Calculated properties

rev-vdW-DF2 predicts that IF5 [Cmc21] (remark: doubtful: two programs disagree under rev-vdW-DF2) has a harmonic mean of the directional hole effective masses of 1.600 mₑ.
mBJ predicts that monoclinic Ga4Al3As7 (gallium aluminum arsenide) [C2] (C2 configuration, 62% heteroatomic pairs) has a harmonic mean of the directional hole effective masses of 0.238 mₑ.
DFT (PBEsol) gives monoclinic K2Li4Ac2BiSb3 [Cm] a harmonic mean of the directional hole effective masses of 0.249 mₑ.
DFT (PBEsol) gives monoclinic Li2SnGeS4 [Cm] (remark: doubtful) a harmonic mean of the directional hole effective masses of 0.784 mₑ.
vdW-DF gives orthorhombic Zn3SSeTe [Imm2] (uniaxial [010] strain of -3%) (remark: doubtful) a harmonic mean of the directional hole effective masses of 0.272 mₑ.
HSE06+D3(BJ) gives monoclinic C10H24P2O4 [C2/m] (at 2 GPa) (remark: doubtful) a harmonic mean of the directional hole effective masses of 2.288 mₑ.
r²SCAN+rVV10 gives RuC4O4 [Ibam] a harmonic mean of the directional hole effective masses of 2.148 mₑ.
DFT-LDA predicts that monoclinic Al2SeS [Cm] has a harmonic mean of the directional hole effective masses of 0.479 mₑ.
DFT-LDA gives cubic Ba2YNbO6 (barium yttrium niobium oxide) [Fm-3m] (+1% [111] uniaxial strain, lateral dimensions fixed) (remark: doubtful) a harmonic mean of the directional hole effective masses of 1.385 mₑ.
WC gives orthorhombic Ba2HgP2 (barium mercury phosphide) [Cmc2_1] a harmonic mean of the directional hole effective masses of 0.239 mₑ.
TASK gives orthorhombic Ba4YSbS8 [Cmmm] (remark: doubtful) a harmonic mean of the directional hole effective masses of 1.155 mₑ.
TASK gives Cs2RbIrO6 [Fm-3m] (remark: doubtful) a harmonic mean of the directional hole effective masses of 7.247 mₑ.